Q: What does DFT (r2SCAN) give for the strontium magnesium germanide SrMg₂Ge₂ in I4/mmm?
A: The density of states within about 0.4 eV of the Fermi level is 0.286 states/eV per atom.

Task: estimate the EV93 result for O1-nickel dioxide in P3̄m1 (remark: doubtful).
Answer: hole mass (harmonic mean over directions) 3.442 m_e